[a mean-field microkinetic model on rev-vdW-DF2 (worse than guessing on published processes)] thermal (plasma-free) ALD of Mo on Mo(110), MoOCl3 + H2O chemistry, doses: 10 Pa for 2 s then 100 Pa for 10 s, with 5 s purges (remark: this model missed its lab check; saturation is unsure, as dense layers rebuild the surface; no growth of Mo; that may be false, as this functional puts deposition too far uphill): net Mo growth per cycle (300 °C) = 0.00 atoms/nm²